Computed values

1. WMoS3Se (P3m1), (0001) biaxial strain, ε = -1%: rev-vdW-DF2 electron effective mass 0.52 m0
2. HgPNI2 (Amm2), at 4 GPa: DFT-LDA (remark: doubtful: the k-points may have missed a band edge, or a crossing of bands) electron effective mass 0.67 m0
3. Al2O3 (R-3), +1% uniaxial strain along [0001]: PBE+D3(BJ) electron effective mass 0.39 m0
4. Al2SbAs (P-4m2): rSCAN electron effective mass 0.15 m0
5. CuSbCl4 (C2/m): PBE+D3(BJ) electron effective mass 0.70 m0
6. CsRbPtI6 (F-43m), (111) biaxial strain, ε = -0.8%: GGA-PBEsol (remark: doubtful: the gap is so narrow that the bands may be inverted) electron effective mass 0.30 m0
7. CaPbTi2O6 (P4/mmm): r²SCAN (remark: doubtful) electron effective mass 0.68 m0
8. KInSe2 (I-42d), (001) biaxial strain, ε = -2%: PBEsol+D3(BJ) electron effective mass 0.28 m0
9. cubic PbTiO3 (Pm-3m): RPBE (remark: doubtful) electron effective mass 0.67 m0
10. monoclinic Na2CO3, uniaxially strained by +3% along [001], zero transverse strain: GGA-PBEsol electron effective mass 0.61 m0
11. ScInN2 (P-3m1): DFT-LDA electron effective mass 0.36 m0
12. WMo3S8 (Imm2): DFT-LDA (remark: doubtful) electron effective mass 0.62 m0
13. spinel ZnAl2S4, under uniaxial strain of -0.8% in the [110] direction: PBE+rVV10L electron effective mass 0.38 m0
14. CdSn3O4 (Cm), in the CdZn3O4 lattice: PW91 (remark: doubtful: the gap is so narrow that the bands may be inverted) electron effective mass 0.31 m0
15. CdZnSSe (P3m1), +3% biaxial strain in the (11-20) plane: DFT-LDA electron effective mass 0.08 m0
16. Ga8Se5S3 (P3m1): PBE+D3 electron effective mass 0.18 m0
17. MgCl2 (P42/mnm), +2% biaxial strain in (001), no Poisson relaxation: GGA-PBEsol electron effective mass 0.37 m0
18. WMoTe4 (Pmmn): DFT-LDA (remark: doubtful: the k-points may have missed a band edge, or a crossing of bands) electron effective mass 0.56 m0
19. Ga2Al3AsSb4 (Imm2): GGA-PBE (remark: doubtful) electron effective mass 0.15 m0
20. La2LuAlO6 (C2/m), under uniaxial strain of -2.4% in the [010] direction: optB88-vdW electron effective mass 0.89 m0
21. BaCaZr2O6 (Amm2): GGA-PBEsol electron effective mass 0.66 m0
22. Ag3Cu3N2 (P-4m2): PBEsol+D3 (remark: doubtful) electron effective mass 0.63 m0
23. BaSrTiZrO6 (F-43m), (001) biaxial strain, ε = -2.4%: GGA-PBE electron effective mass 0.58 m0
24. Ruddlesden-Popper Sr2ZrO4 (I4/mmm), -0.8% uniaxial strain along [001]: DFT-LDA (remark: doubtful) electron effective mass 0.50 m0
25. La2ScGaO6 (P-6m2): GGA-PBE electron effective mass 0.65 m0
26. Hf2ZrTiS8 (Pmm2), pressure: 4.5 GPa: PBE+U electron effective mass 0.57 m0
27. YGaAl6O12 (P1): GGA-PBE electron effective mass 0.37 m0
28. Ge3Si3N8 (Pm), -2.4% biaxial strain in the (100) plane: GGA-PBE electron effective mass 0.38 m0
29. Cd2SSe (R3m): GGA-PBE electron effective mass 0.08 m0
30. Y9Sc2InN12 (C2/m), under uniaxial strain of +3% in the [001] direction: GGA-PBE (remark: doubtful) electron effective mass 0.26 m0
31. InAlPAs (R3m): AM05 electron effective mass 0.08 m0
32. Zn5HgS6 (P3m1): GGA-PBEsol electron effective mass 0.15 m0